amorphous InGaZnO4 cooled from the melt at 3 K/ps, O atom (bonded to 1 In, 2 Ga and 1 Zn; 2.82 Å from the defect) at an O vacancy (charge +2; the missing O was bonded to 2 In, 1 Ga and 1 Zn; nearest metals In at 2.3 Å, Zn at 2.4 Å, In at 2.4 Å, Ga at 2.7 Å and Zn at 3.2 Å) | DFT-r2SCAN (remark: such values missed their lab check; a learned potential made the glass) | C_Q(¹⁷O): -3.55 MHz | quadrupolar asymmetry parameter η_Q: 0.55